First-principles data

At the BLYP level, Nb2CN (Cmc2_1) shows a volume of 11.9 Å³ per atom.